Simulation summary

With r²SCAN with a full core hole, we obtain for an O atom (neighbours Ga at 1.89 Å (which has 5 O), Ga at 1.90 Å (4 O), Zn at 2.02 Å (4 O), Zn at 2.09 Å (4 O); 3.89 Å from the defect) at an O vacancy (charge +2; the missing O was bonded to 2 Ga and 2 Zn; nearest metals Ga at 2.1 Å, Ga at 2.3 Å, Zn at 2.4 Å, Zn at 2.7 Å and Ga at 3.6 Å) in amorphous Ga-Zn oxide (Ga:Zn = 2:1) (1 eV broadening, energy scale calibrated to ZnO's measured peak) (remark: not checked against measurements; a learned potential made the glass) a peak cross-section of the O K-edge absorption (1st of 3 peaks) of 0.93 Mb, a peak cross-section of the O K-edge absorption (2nd of 3 peaks) of 1.08 Mb and a peak cross-section of the O K-edge absorption (3rd of 3 peaks) of 1.04 Mb.